Computed values

| crystal | space group | theory | formation enthalpy [eV per atom] | expt. |
|---|---|---|---|---|
| Al3PAsSb | P3m1 | DFT (r2SCAN) | -0.48 | - |
| 2H-SiC | P6_3mc | DFT-PBEsol | -0.27 | SiC (β, cubic, F-43m): formation enthalpy -65.3 kJ/mol (298 K) |